First-principles data

| crystal | symmetry | case | theory | result |
|---|---|---|---|---|
| RuMo3CN | No. 44 | ε_[100] = +0.5%, uniaxial | r2SCAN | cell parameter a 4.187 angstrom; b lattice parameter 4.184 angstrom; unit-cell parameter c 8.254 angstrom; crystallographic density Dx 9.532 g/cc; mean nearest-neighbour (NN) spacing 2.097 angstrom; shortest Ru–neighbor distance in the first coordination shell 2.108 angstrom |
| BiIn4Se3 | No. 139 | - | LDA | near-Fermi-level density of states (DOS, window half-width ≈ 0.2 eV) 0.377 states/eV per atom |
| Ba3SiS4O | No. 160 | pressure: 2 GPa | PBEsol+D3 | atomic volume 25.7 Å³ per atom |
| La4OsRhFe2Si8 | Cm | +1% biaxial strain in the (001) plane | r2SCAN | calculated band gap Eg 0.00 eV |
| SnIn3Ag12 | No. 123 | - | HSE06 | atomic volume 18.8 Å³ per atom |
| VMo2Si2 | No. 127 | -1.2% (001) biaxial strain | r2SCAN | lattice strain perpendicular to the (001) planes 1.324 % |
| Zn3Hg2S2Te3 | No. 160 | ε_[1-100] = -3%, uniaxial | N12 | atomic volume 26.9 Å³ per atom |
| TaNb4VC3 | Cm | - | SevenNet-0 (machine-learned potential) | atomic volume 13.9 Å³ per atom |
| Al3ZnCo4 | No. 123 | using the Co4ZnGa3 cell parameters | HSE06 | near-Fermi-level density of states (DOS, window half-width ≈ 0.2 eV) 0.181 states/eV per atom; VRH shear modulus G 129.7 GPa; Hill-averaged Young's modulus 312.0 GPa; elastic stiffness coefficient c11 323.8 GPa; elastic stiffness coefficient c12 101.5 GPa; elastic stiffness coefficient c13 102.4 GPa |
| C3H6N6O5 | No. 14 | pressure: 3 GPa | HSE06+D3(BJ) | calculated band gap Eg 3.16 eV |
| La5As4Sb | I4/mmm | +1.5% biaxial strain in the (001) plane, other dimensions held | WC | near-Fermi-level density of states (DOS, window half-width ≈ 0.2 eV) 0.092 states/eV per atom |
| Ga6P4SbAs | C222 | on the lattice of In6P4SbAs | PBEsol | VRH shear modulus G 31.40 GPa; Hill-averaged Young's modulus 62.74 GPa; VRH Poisson's ratio -0.001; longitudinal wave speed cL in a polycrystal 4.088 km s⁻¹; transverse acoustic velocity vT in polycrystalline form 2.892 km s⁻¹; Debye temperature (elastic) 310.2 K |